DFT results

| crystal | space group | system | functional | remark | result |
|---|---|---|---|---|---|
| Ir₂CuZn | P4mm | -1.5% axial strain in the [100] direction | HSE06 | - | electronic density of states near the Fermi level (within about 0.2 eV) 0.447 states/eV per atom; mean Fermi velocity ⟨v_F⟩ 5.095 10⁵ m/s; strain-induced change in total energy 2.996 meV per atom; uniaxial stress σ (positive in tension) -4.991 GPa |
| Nb₃Ru | Pm3̄n | - | MS2 | - | electronic density of states near the Fermi level (within about 0.2 eV) 0.684 states/eV per atom |
| ZrPd₂Cu | I4/mmm | keeping the ZrPd₂Au lattice | LDA | - | electronic density of states near the Fermi level (within about 0.2 eV) 0.402 states/eV per atom; mean Fermi velocity ⟨v_F⟩ 5.082 10⁵ m/s |
| Sc₃AlSi₂ | Immm | [100], [010] shear strain component = +3.38% | HSE06 | - | electronic density of states near the Fermi level (within about 0.2 eV) 0.448 states/eV per atom; strain-induced change in total energy 7.118 meV per atom; shear stress component 3.611 GPa |
| Nb₂VRh | P4/mmm | (001) plane strained biaxially by +4.5%, remaining dimensions unchanged | revTPSS | - | electronic density of states near the Fermi level (within about 0.2 eV) 0.988 states/eV per atom; mean Fermi velocity ⟨v_F⟩ 2.877 10⁵ m/s; strain-induced change in total energy 85.63 meV per atom; mean in-plane normal stress in the tension-positive convention 17.84 GPa |
| tantalum disilicide (TaSi₂) | Cmcm | keeping the HfSi₂ lattice | r²SCAN+SOC | - | electronic density of states near the Fermi level (within about 0.2 eV) 0.396 states/eV per atom |
| LaAs₂O₄I | P4/mmm | - | SCAN | - | electronic density of states near the Fermi level (within about 0.2 eV) 0.063 states/eV per atom |
| PtZnSi | F4̄3m | - | r²SCAN+rVV10 | - | electronic density of states near the Fermi level (within about 0.2 eV) 0.364 states/eV per atom; mean Fermi velocity ⟨v_F⟩ 10.74 10⁵ m/s; direction-averaged Drude plasma frequency 8.418 eV; direction-averaged resistivity scaling figure of merit (ρ_0λ) 7.768 10⁻¹⁶ Ω m² |
| PtZn₂Ga | P4/mmm | - | r²SCAN+SOC | - | electronic density of states near the Fermi level (within about 0.2 eV) 0.228 states/eV per atom |
| YPdSi₂ | R3̄m | - | HSE06 | - | electronic density of states near the Fermi level (within about 0.2 eV) 0.277 states/eV per atom; mean Fermi velocity ⟨v_F⟩ 7.342 10⁵ m/s |
| Tl₂Ga₂AlSb₅ | R3m | - | r²SCAN+SOC | - | electronic density of states near the Fermi level (within about 0.2 eV) 0.042 states/eV per atom |
| yttrium hypocarbide (Y₂C) | P6₃/mmc | - | WC | - | electronic density of states near the Fermi level (within about 0.2 eV) 0.991 states/eV per atom |
| Mo₂PtNi | P4/mmm | - | rMS-RPBEl | doubtful | electronic density of states near the Fermi level (within about 0.2 eV) 0.886 states/eV per atom; mean Fermi velocity ⟨v_F⟩ 3.061 10⁵ m/s |
| Zr2InN | R-3m | - | PBEsol | - | electronic density of states near the Fermi level (within about 0.2 eV) 0.441 states/eV per atom; mean Fermi velocity ⟨v_F⟩ 3.675 10⁵ m/s |
| Mo3Cr | Immm | +2% biaxial strain in the (001) plane | PBEsol | - | electronic density of states near the Fermi level (within about 0.2 eV) 0.717 states/eV per atom; mean Fermi velocity ⟨v_F⟩ 5.812 10⁵ m/s; strain-induced change in total energy 14.86 meV per atom; mean in-plane normal stress in the tension-positive convention 7.946 GPa |
| BaCuSn₃ | I4mm | - | r²SCAN+SOC | - | electronic density of states near the Fermi level (within about 0.2 eV) 0.242 states/eV per atom |
| In3Al2As4Sb | R3m | on the lattice of Ga3Al2As4Sb | AM05 | - | electronic density of states near the Fermi level (within about 0.2 eV) 0.058 states/eV per atom |
| NbMo₂Si₆ | C222 | (001) in-plane biaxial strain of +1% | PBEsol | - | electronic density of states near the Fermi level (within about 0.2 eV) 0.278 states/eV per atom; strain-induced change in total energy 3.659 meV per atom; mean in-plane normal stress in the tension-positive convention 4.189 GPa |
| V₆B₃C | Amm2 | keeping the Mo₆B₃C lattice | PBEsol | - | electronic density of states near the Fermi level (within about 0.2 eV) 0.386 states/eV per atom |
| Ti₂TaZrN₄ | I4/mmm | - | r2SCAN | - | electronic density of states near the Fermi level (within about 0.2 eV) 0.424 states/eV per atom |
| Ca2Au | Cmce | +0.5% uniaxial strain along [100] | rMS-RPBEl | - | electronic density of states near the Fermi level (within about 0.2 eV) 0.760 states/eV per atom |
| La2Rh3Ge | R-3m | - | LAK | - | electronic density of states near the Fermi level (within about 0.2 eV) 0.464 states/eV per atom |
| D022 TaPd3 | I4/mmm | - | revTPSS | - | electronic density of states near the Fermi level (within about 0.2 eV) 0.351 states/eV per atom; mean Fermi velocity ⟨v_F⟩ 5.377 10⁵ m/s |
| Cu3PSe4 | P-43m | +1% biaxial strain in the (001) plane | SCAN | - | electronic density of states near the Fermi level (within about 0.2 eV) 0.313 states/eV per atom |
| Co₄CuAgAl₂ | Cmmm | - | HISS | - | electronic density of states near the Fermi level (within about 0.2 eV) 0.207 states/eV per atom; electron spin polarization in an energy window around E_F 23.99 %; maximum local spin moment 1.907 Bohr magnetons |
| Au2CuSn | R3m | -1.5% biaxial strain in the (10-10) plane | HSE06 | - | electronic density of states near the Fermi level (within about 0.2 eV) 0.265 states/eV per atom; mean Fermi velocity ⟨v_F⟩ 11.80 10⁵ m/s; mean in-plane normal stress in the tension-positive convention -1.329 GPa |
| W₃Sn | Pm3̄n | - | PBEsol | - | electronic density of states near the Fermi level (within about 0.2 eV) 0.486 states/eV per atom |
| Ca₂AlSi₃ | Imm2 | - | PBEsol | - | electronic density of states near the Fermi level (within about 0.2 eV) 0.305 states/eV per atom; G_H 42.44 GPa; aggregate Young's modulus Y (VRH) 103.8 GPa; direction-averaged Drude plasma frequency 4.146 eV; direction-averaged resistivity scaling figure of merit (ρ_0λ) 19.55 10⁻¹⁶ Ω m²; Voigt-Reuss-Hill Poisson ratio ν_VRH 0.223 |
| MoAl | Pmma | keeping the MoPt lattice | HSE06 | - | electronic density of states near the Fermi level (within about 0.2 eV) 0.469 states/eV per atom; mean Fermi velocity ⟨v_F⟩ 5.594 10⁵ m/s |
| ScAuGe | P63mc | +0.5% uniaxial strain along [11-20] | MS-PBEl | - | electronic density of states near the Fermi level (within about 0.2 eV) 0.308 states/eV per atom |
| MgLi₅ | P6̄2m | - | r2SCAN | - | electronic density of states near the Fermi level (within about 0.2 eV) 0.434 states/eV per atom |
| VPt₄ | I4/m | - | MS0 | - | electronic density of states near the Fermi level (within about 0.2 eV) 1.160 states/eV per atom |